Calculations on a (110)-oriented La4PdAg3 surface (P4/mmm, #123) (film 7.9 angstroms in thickness) with HSE06 yield a work function of 2.89 eV.

Calculations on a (010)-oriented In2ZrF6 surface (C2/m, #12) (film 7.7 angstroms in thickness) with HSE06 yield a calculated smallest direct gap of 4.479 eV.

With PET-MAD-S 1.6 (machine-learned potential), we obtain for CaIr2Sn2 (P4/nmm) a lowest optical phonon at the zone centre (negative if imaginary) of 28.58 cm⁻¹.

With PET-MAD-S 1.6 (machine-learned potential), we obtain for WP4 (C2/c, #15) a formation energy of -0.31 eV per atom.